Calculations on the FeCo5 (10-10) surface in P-3m1, no. 164 (6.8 Å slab) with HSE12s yield a calculated band gap of 0.00 eV.
Calculations on Ti2Te in C2/m, no. 12 with r2SCAN yield a lattice constant a of 14.24 Å, a lattice constant b of 3.652 Å, a lattice constant c of 9.496 Å, a density of 6.011 g/cm³, a mean distance to the nearest neighbour of 2.757 Å and a β of the conventional cell of 91.42 °.
With PBEsol, we obtain for the point defect Si_{B} (site 1 of 2) in GaB4P5 in Imm2, no. 44 (1-in-12 replacement) a substitution energy of 1.33 eV.
With r2SCAN, we obtain for Ba3SrAg4As2Sb2 in Cm, no. 8 a volume of 29.1 Å³/atom.